Simulation summary

When a recoiling Si atom in Si3N4 (β-Si3N4 structure, bonded to 4 N, 182-atom cell at 0 K, kicked along [-0.11 -0.13 0.24 1], 23° from pointing at a bonded neighbour, on a line that passes 0.7 Å from the N atom 1.6 Å ahead, one trajectory after a recoil of 56.3 eV) is calculated with r2SCAN molecular dynamics, the ΔE_pot at 36.29 fs (relative to the pristine crystal) is 38.92 eV, the ΔE_pot at 54.89 fs (relative to the pristine crystal) is 41.85 eV, the ΔE_pot at 83.69 fs (relative to the pristine crystal) is 32.43 eV, the ΔE_pot at 123.56 fs (relative to the pristine crystal) is 29.76 eV, the ΔE_pot at 184.13 fs (relative to the pristine crystal) is 26.19 eV and the ΔE_pot at 275.3 fs (relative to the pristine crystal) is 23.40 eV.